{"compound": "CaPbBr4", "space_group": "C2/m", "method": "r²SCAN+SOC", "r²SCAN energy gap with spin-orbit interaction [eV]": 2.95}